DFT results

r²SCAN-D4//ωB97X-D3(BJ) run on the gas-phase dissociation GaMe(O2CH) → GaMe + O2CH (remark: not checked against measurements) finished: bond strength (BDE, 0 K) = 3.13 eV
r²SCAN run on ruthenium aluminide (RuAl) (Pm-3m), freestanding [110]-oriented nanowire, 1.2 nm in diameter,, 36 atoms per repeat, as Al18Ru18 (remark: this method missed its lab check on elements' work functions; magnetic here, unlike the bulk, perhaps spuriously) finished: work function Φ = 4.21 eV
r²SCAN+rVV10 run on W_4 on clean GaN(10-10), lowest flat-lying form (remark: the flat form isn't level) finished: shortest W-W distance in the cluster = 2.32 angstrom, shortest distance to a surface N atom = 1.90 angstrom, overall charge state of the cluster from Bader charge analysis = 2.14 e, net spin magnetisation of the cluster by Hirshfeld partitioning = 3.8 μ_B, binding energy of the cluster to the surface, relative to the free cluster in the same frozen geometry (positive if bound) = 12.56 eV
ωB97M-V/SMD//B3LYP-D4 with no outer waters run on aqueous [TiO(OH)3]⁻, tetrahedral, singlet finished: Ti–O(oxo) Wiberg bond order = 1.71, Wiberg index W_Ti–OH = 0.77
rev-vdW-DF2 run on H-transfer step from adsorbed CH₂CHCHCH₂ to the Rh(211) surface, CH₂CHCHCH₂* → CH₂CHCCH₂* + H* finished: C-H bond length in the transition state (breaking bond) = 1.64 angstrom, ν_imag of the transition state (magnitude, slab frozen) = 772 1/cm, net atomic Bader charges summed over the adsorbate in the transition state = -0.21 e, zero-point energy correction to the forward activation energy = -0.15 eV
PBE0-D3(BJ)//ωB97X-D3(BJ) run on gas-phase dissociative ionization e⁻ + IrCp(CO)(PH3) → IrCp(CO)⁺ + PH3 + 2 e⁻ (remark: not checked against measurements) finished: thermochemical onset at 0 K = 9.49 eV
B3LYP-D4/C-PCM run on second intermediate in the aqueous cleavage of the Si-N bond of Si(NHSiH3)2(OH)-NHSiH3 (a cluster model of silicon nitride) by water (helped by NH4⁺), 3 further explicit waters, etchant at 1 mol/L, associative path; at this point: adduct finished: Si–N_LG distance (LG: leaving group) = 2.130 angstrom
binary-encounter-Bethe (BEB) theory on Hartree-Fock orbitals with an ωB97M-V threshold run on gaseous TaS2, name: tantalum disulfide (remark: not checked against measurements; Hartree-Fock's electronic state may differ from DFT's) finished: Maxwellian electron-impact ionization rate coefficient at Te = 2 eV = 8e-16 m³/s, Maxwellian electron-impact ionization rate coefficient at Te = 3 eV = 5.4e-15 m³/s, Maxwellian electron-impact ionization rate coefficient at Te = 5 eV = 2.9e-14 m³/s, Maxwellian electron-impact ionization rate coefficient at Te = 10 eV = 1.2e-13 m³/s
HSE06 on r²SCAN geometries run on amorphous InGaZnO_x (In/Ga/Zn molar ratio 1/2/1), O atom (of a hydroxyl; neighbours Ga at 1.85 Å (which has 4 O), In at 2.11 Å (6 O); H at 1.003 Å; 1.0 Å from the defect) at interstitial H (charge +1; as a hydroxyl; nearest metals Ga at 2.5 Å, Ga at 2.5 Å, In at 2.6 Å, Ga at 2.9 Å and Ga at 3.3 Å) (remark: such values missed their lab check; a learned potential made the glass) finished: nuclear quadrupole coupling constant C_Q of ¹⁷O = 5.62 MHz, ηQ = 0.68
HSE run on dual cation-doped m-ZrO₂ (P21/c) with La on 3.12% and Al on 3.12% of cation sites and charge-compensating vacancies on 1.56% of O sites, stress-free, one quasi-random Zr30LaAlO63 cell (remark: not checked against measurements) finished: calculated E_gap (counting any defect levels) = 4.99 eV
r²SCAN run on peroxide-type STH defect (q = +2) in a-InGaZnO (In/Ga/Zn = 1/1/2), on atoms within a few Å of an O site at the top of the valence band, originally bonded to Zn at 1.88 Å, Zn at 1.90 Å, Zn at 1.91 Å (remark: a learned potential made the glass; not checked against measurements, and a related check on crystals missed; a single hole may be bound too weakly; one site in one model; includes a lasting rearrangement of the glass; the holes would rather be in the valence band) finished: Ec − ε(+/2+) = 1.76 eV, ε(+/2+) − Ev = -0.41 eV
harmonic transition-state theory on r²SCAN+rVV10//rev-vdW-DF2 run on the reaction CH3NCH* → CH3NC* + H* on Si-terminated MnP-type RhSi(011) (axes b < a < c) (remark: the same calculation in rev-vdW-DF2 missed its lab check on barriers) finished: log10 of the forward rate coefficient in s⁻¹ at 200 °C = 0.6, log10 of the forward rate coefficient in s⁻¹ at 300 °C = 2.8, log10 of the forward rate coefficient in s⁻¹ at 400 °C = 4.4, log10 of the reverse rate coefficient in s⁻¹ per surface site at 300 °C, for unit coverages of the reacting species = 8.2